Simulation summary

Calculations on the elementary step BH2N(CH3)2* + * → N(CH3)2* + BH2* on Mo(110) with r²SCAN+rVV10//rev-vdW-DF2 (remark: not checked against measurements) yield a reaction energy with each species adsorbed separately of 0.30 eV.
Calculations on the elementary step CH3CO* + * → CH3* + CO* on Ru(10-11) with r²SCAN+rVV10//rev-vdW-DF2 (remark: not checked against measurements) yield a reaction energy with each species adsorbed separately of -0.60 eV.
Calculations on the reaction Zn(C2H5)(acac)* → Zn(acac)* + C2H5* on Rh(111) (acac: acetylacetonate) with r²SCAN+rVV10//rev-vdW-DF2 (remark: this method puts whole depositions too far uphill; the slab's lower magnetic state isn't used) yield a reaction energy with each species adsorbed separately of -0.07 eV.
Calculations on the reaction O-H* + SiH2I2 → O-SiH2I* + HI on SiOCH model surface of methylated a-SiO2 (2.8 Si-CH3/nm², 1.4 OH/nm²) (1.45 nm² cell) with ωB97M-V//r²SCAN+rVV10 (remark: not checked against measurements; one patch of a glass that a learned potential made; the slab may have a lower form) yield a reaction energy with the products still adsorbed, referenced to the separated reactants of -0.82 eV, an overall energy change of reaction from isolated reactants to isolated products of -0.62 eV and a reaction energy for desorption of the gaseous product of 0.20 eV.
With optB88-vdW//r²SCAN+rVV10, we obtain for the reaction HfCp(OMe)3 → Hf(C5H5)(OMe)2* + OMe* (HfCp(OMe)3 = (cyclopentadienyl)trimethoxohafnium) at a full inhibitor layer of bis(dimethylamino)dimethylsilane (bound by SiMe2(NMe2)2 → SiC4H12N* + C2H6N*; 1.3 per nm²) on bare W(110) (1.48 nm² cell) (remark: not checked against measurements; the inhibitors move aside, over an unknown barrier) a reaction energy with the products still adsorbed, referenced to the separated reactants of 1.12 eV.
With rev-vdW-DF2, we obtain for CHCHCHCCHCO(ads) → CCHCHCCHCO(ads) + H(ads) on the Ir(111) surface (remark: not checked against measurements) a reaction energy with each species adsorbed separately of 0.03 eV.
With RPBE//rev-vdW-DF2, we obtain for the reaction CH2OH* → HCHO* + H* on Si-terminated C54-TiSi2(111) (remark: not checked against measurements) a reaction energy with each species adsorbed separately of -0.38 eV.
With RPBE//r²SCAN+rVV10, we obtain for the reaction Si(nBu)(OH)3 → C4H11O3Si* + H* (by O-H scission; Si(nBu)(OH)3 = butyltrihydroxysilane) on clean (111) surface of copper (0.88 nm² cell) (remark: not checked against measurements) a reaction energy with the products still adsorbed, referenced to the separated reactants of 0.79 eV.
With ωB97M-V//r²SCAN+rVV10 with a CCSD(T) cluster correction, we obtain for the reaction CH3* + H* → CH2* + H2(g) (elimination from an adsorbed fragment; the group's H leaves with the other site's H, and its C atom bonds to that site) at an atom of a step's edge and a top atom bonded to it (C-CH3 and Si-H) on otherwise H-covered 4H-SiC(0001) with bilayer steps (2.62 nm² cell) (remark: not checked against measurements) an energy of reaction to the separated products of 2.47 eV, an E_rxn, adsorbed final state, no desorption of 2.42 eV and an energy cost of desorbing the gaseous product from the surface of 0.05 eV.
Calculations on CH3CHCHC(CH3)O* → CH3CCHC(CH3)O* + H* on the Al-terminated RuAl(100) surface with r²SCAN+rVV10//rev-vdW-DF2 (remark: not checked against measurements) yield a reaction energy with each species adsorbed separately of 1.19 eV.
With RPBE//rev-vdW-DF2, we obtain for the reaction SiH2I* → SiHI* + H* on Si-terminated Mo5Si3(110) (remark: not checked against measurements) a reaction energy with each species adsorbed separately of -0.08 eV.